## Si dangling bond back-bonded to two C and one O near the SiO₂/3C-SiC(001) interface, 0.8 Å into the 3C-SiC from interface 1, total charge +1, reaction: Si-H + H in a bond of the channel → bare Si + H2
HSE results
remark: one path at one site in one model; the bonds that change differ from those named; an end point may not be fully relaxed; more than one step, with one saddle converged; this method missed its lab check
energy of the transition state relative to the neutral dangling bond alone, H2 in the gas and a hole at the valence edge of 3C-SiC: -0.36 eV